Calculated properties

| Compound | Space group | Functional | Remark | Formation energy from the elements [eV per atom] | measured |
|---|---|---|---|---|---|
| tetragonal BaSr3S4 | P4/mmm, tetragonal | SevenNet-l3i5 (machine-learned potential) | - | -2.12 | - |
| orthorhombic Ca2Ga3 | Immm, orthorhombic | SOGGA | - | -0.44 | - |
| rock-salt CdO | - | LDA | doubtful: it includes the strain energy of another functional's geometry | -1.23 | formation enthalpy -258.2 kJ/mol (monteponite) |
| tetragonal TiNbZn2 | P4/mmm, tetragonal | r²SCAN | - | -0.20 | - |
| tetragonal CuCd2GaS4 | I-4, tetragonal | PET-MAD-S 1.6 (machine-learned potential) | - | -0.78 | - |
| GaAl3N4 | C2/m | AM05 | doubtful: it includes the strain energy of another functional's geometry | -1.11 | - |
| tetragonal SnNb2GaSb2 | P-4m2, tetragonal | PET-OMat-S (machine-learned potential) | - | -0.23 | - |
| CaAsPN4 | Cc | PET-OMat-S (machine-learned potential) | - | -0.44 | - |
| monoclinic Hg2Zn2SeS3 | C2, monoclinic | MS-B86bl | doubtful: it includes the strain energy of another functional's geometry | -0.38 | - |
| rhombohedral CaSc2SnO6 | R3, rhombohedral | r2SCAN+D3(BJ) | - | -3.18 | - |
| hexagonal BaNiZn | P-6m2, hexagonal | RPA@r2SCAN | - | -0.13 | - |
| tetragonal Al4PAs2Sb | I-42m, tetragonal | SCAN | doubtful: it includes the strain energy of another functional's geometry | -0.52 | - |